Simulation summary

the reaction Ru(C6H6)(tmm)(g) + 4 CH3CH(CH3)OH(g) → Ru(s) + 4 CH3C(CH2)OH(g) + 5 C2H4(g) (tmm: trimethylenemethane) was studied in ωB97M-V with measured sublimation enthalpies (remark: this method missed its lab check), where its heat of reaction at 298 K (ΔH) equals 3.55 eV.
gaseous CoH(iPr-amd) (name: (N,N'-diisopropylacetamidinato)hydridocobalt) was studied in G0W0@ωB97X-D3(BJ)//ωB97X-D3(BJ) (remark: not checked against measurements), where its binding energy of occupied level 31, counted from the highest, with levels of like energy grouped equals 14.8 eV, its binding energy of occupied level 32, counted from the highest, with levels of like energy grouped equals 15.3 eV, its binding energy of occupied level 33, counted from the highest, with levels of like energy grouped equals 15.4 eV, its binding energy of occupied level 34, counted from the highest, with levels of like energy grouped equals 16.2 eV, its binding energy of occupied level 35, counted from the highest, with levels of like energy grouped equals 16.3 eV and its binding energy of occupied level 36, counted from the highest, with levels of like energy grouped equals 16.8 eV.
A Ga atom (bonded to 5 O at 1.83 to 2.00 Å) in amorphous In-Ga-Zn oxide (In:Ga:Zn = 2:3:1) (defect-free, quenched sample 6) was studied in DFT (r2SCAN) (remark: such values missed their lab check; a learned potential made the glass), where its C_Q (e²qQ/h) of ⁷¹Ga equals -10.7 MHz and its asymmetry ηQ of the quadrupole coupling tensor equals 0.20.
Within ωB97M-V/C-PCM//B3LYP-D4, Si–Ge oxidation by ClO⁻(aq) in SiGe modeled as the SiH3-GeH3 cluster (etchant conc. 1 M, single-step oxidation, 3 added explicit H₂O) (remark: this method missed its lab check) is found to have a Gibbs free energy of the reactant complex relative to the separated reactants at 25 °C of 36.3 kJ mol⁻¹, a Gibbs energy of the transition state relative to the separated reactants (Si-O forms, Ge-O forms, Si-Ge breaks and O-Cl breaks, 25 °C) of 58.8 kJ/mol and a relative Gibbs energy of the post-reaction complex (25 °C, separated reactants as zero) of -379.4 kJ mol⁻¹.
Within DD-r2SCAN, the Al_Si-V_C complex in 4H-silicon carbide (space group No. 186) (most stable configuration of each charge state) (remark: the spin is unsure; not checked against measurements) is found to have a minimum eigenvalue of the elastic dipole tensor P(q = -1), electron chemical potential at the VBM (positive for a defect that expands the host) of -11.1 eV, an intermediate principal component of the defect elastic dipole in charge state -1, Fermi energy at the valence-band maximum, positive for a defect that expands the host of -3.7 eV and a most positive principal value of the elastic dipole tensor for charge state -1, Fermi level pinned at the VBM (positive for an expansive defect) of 19.3 eV.
Within r2SCAN + one-dimensional multiphonon theory with HSE06 coupling, Si on Al's site in α-Al2O3 (space group R-3c) (net spin 0 μB at charge +1 and 1 μB at charge 0) (remark: one charge is never the lowest (negative U); from an extrapolated curve; other routes probably dominate; such values missed their lab check badly, and real capture can be far faster) is found to have a direct MPE electron capture cross section at room temperature (initial charge +1) of 4.6e-19 cm².
A Cl atom (in Cl2Si; bonded to Si; one of 2 alike) of the adsorbed product of the step SiCl3* → SiCl2* + Cl* (earlier: Si2Cl6 dissociates at its bond to SiCl3; SiCl3 = trichlorosilyl) on bare wurtzite ZnO(10-10) surface (at a coverage of 0.75/nm²) was studied in PBEsol ΔSCF on r2SCAN+rVV10 geometries (remark: not checked against measurements; the product may have lower forms), where its Cl 2p3/2 core-electron binding energy shift (ΔCEBE) relative to Cl bound to Si in an isolated Si2Cl6 molecule equals -0.97 eV.
Within hybrid DFT (HSE06), the Ti_Hf-H_i complex in polar orthorhombic hafnium oxide (space group No. 29) (charge -3, spin 1, about C1 symmetry, nucleus: H with 2 Hf at 1.96 to 1.97 Å and 2 O at 2.15 to 2.17 Å, part of the defect, 2.62 Å from the atom with the most spin) (remark: the electron may be partly the host's own) is found to have a ¹H Fermi contact coupling of -1.23 MHz, a T(¹H) (A∥ = A_iso + 2T) of 4.30 MHz, a N↑ − N↓ in the atom's Voronoi cell of 0.021 electrons and a s-orbital spin population in the atom's PAW sphere of -0.001 electrons.
the dissociation of adsorbed AlH3F into adsorbed AlH2F and H on the Al/Ru-terminated RuAl(110) surface was studied in optB88-vdW//rev-vdW-DF2 (remark: the same calculation in rev-vdW-DF2 missed its lab check; the barrier may be too low, as DFT didn't follow the whole path), where its ETS − EIS, with the adsorbed reactant as initial state equals 0.08 eV.
Interstitial F in TiTaN2 (space group I41/amd) (under 1 bar each of HF and H2, if no compound forms) was studied in RPBE on rescaled r2SCAN geometries (remark: not checked against measurements; the real crystal is probably full of vacancies, unlike this ideal one), where its base-10 logarithm of the solid solubility of fluorine at 100 °C in atoms per matrix atom equals -65.3, its base-10 logarithm of the solid solubility of fluorine at 400 °C in atoms per matrix atom equals -38.1 and its base-10 logarithm of the solid solubility of fluorine at 800 °C in atoms per matrix atom equals -25.4.
An O atom (neighbours In at 2.15 Å (which has 5 O), In at 2.19 Å (6 O), In at 2.19 Å (6 O), In at 2.38 Å (6 O); 3.39 Å from the defect) at an O vacancy holding one H (charge +1; as H on metal; the missing O was bonded to 2 In and 1 Zn; nearest metals Zn at 1.9 Å, In at 2.2 Å, In at 2.6 Å, Zn at 2.7 Å and In at 3.3 Å) in amorphous ternary oxide containing indium and zinc in a mole ratio of 5 to 1 was studied in LAK ΔSCF on r2SCAN geometries (remark: not checked against measurements; a learned potential made the glass; includes a lasting rearrangement of the glass; without the cell's charged background, about 0.2 eV higher per unit of positive charge), where its core-electron binding energy shift ΔCEBE of O 1s from the O mean in the defect-free film equals -0.21 eV.
Mn at the Σ5 (310)[001] symmetric tilt grain boundary in fcc Ir (substituting for Ir, 1.07 solute atoms per nm²) was studied in PBEsol + Landauer transport (remark: the same calculation in r2SCAN missed its lab check on pure metals' clean boundaries; what a magnetic solute adds depends strongly on the functional; may not be converged), where its additional specific resistance due to the solute equals -0.002 fΩ m², its AR equals 0.782 fΩ m², its mean reflection coefficient for electrons equals 61.7 % and its Landauer conductance per unit area equals 0.7887 ×10¹⁵ S/m².